DFT results

## ordered Rb0.5Na0.5Mg0.5Cd0.5Bi [Pmm2]
hybrid DFT (HSE06) results
computed Eg^dir: 0.189 eV

## B2CO [I-42d]
DFT (PBEsol) results
E_f: -0.94 eV/atom

## ordered Al2Sn0.5Si0.5Te [I-4]
DFT (r2SCAN) results
computed Eg^dir: 1.272 eV

## Rb2PbCl4 [C2/m]
BEEF-vdW results
E_f: -1.80 eV/atom

## Ba2IrAl [R3m]
TASK results
computed band gap: 0.00 eV

## ordered CuSn0.5Si0.5P2 [I-4]
DFT (r2SCAN) results
mass per unit volume: 4.275 g cm⁻³
mean NN distance: 2.293 angstrom
cell parameter a: 5.378 angstrom
unit cell dimension c: 10.68 angstrom
average Cu-site bond length (4 nearest neighbors): 2.265 angstrom

## Cu2BiMnSe4 [I-42m]
DFT (PBEsol) results
E_f: -0.19 eV/atom

## NbSn3S2Se6 [P2/m], -0.5% uniaxial strain along [001]
r2SCAN+rVV10 results
cell parameter a: 6.119 angstrom
lattice parameter b: 3.701 angstrom
unit cell dimension c: 13.21 angstrom
mass per unit volume: 5.479 g cm⁻³
mean NN distance: 2.607 angstrom
minimum first-shell distance around S: 2.574 angstrom